Computed values

Compound; System; Theory; Remark; Core-level Hf 4f7/2 binding-energy shift (relative to the substrate's own line) [eV]
fluorinated m-HfO2(001) with 7.6 bridging F/nm²; "surface Hf atom (bonded to 4 O and 2 F, and to Cl of the adsorbate; 1.0 Å below the adsorbate-free surface's top heavy atom) beside intact adsorbed BCl3, coverage 0.95 per nm²"; PBEsol ΔSCF on r2SCAN+rVV10 geometries; "its lab check passed, but had no case like this; one of several forms of this termination; the surface is metastable, as it has a lower form; partly dissociated, with a bond stretched by over 18%; less sure for a transition metal in a compound"; 0.46